Task: estimate the r²SCAN+rVV10 result for ScHCl (No. 166).
Answer: average volume per atom 15.3 Å^3/atom

Task: estimate the r²SCAN + SOC result for BaSe2S (P-421m) (remark: The undoped crystal's own electrons and holes change the coefficient by 10 μV/K or more up to 10¹⁸ per cm³ at 900 K, and the second set's often at heavier doping and lower temperature too. Those values hang on the gap, and on giving electrons and holes the same relaxation time. r2SCAN usually makes a gap too narrow. HSE06 gives these bands a gap of 1.86 eV).
Answer: undoped electrical conductivity over relaxation time along the a axis at 600 K 4.2e-05 ×10¹⁸ per Ω m s, undoped electrical conductivity over relaxation time along the a axis at 900 K 0.0052 ×10¹⁸ per Ω m s, σ_cc/τ at zero doping and T = 600 K 2.2e-05 ×10¹⁸ per Ω m s and σ_cc/τ at zero doping and T = 900 K 0.0025 ×10¹⁸ per Ω m s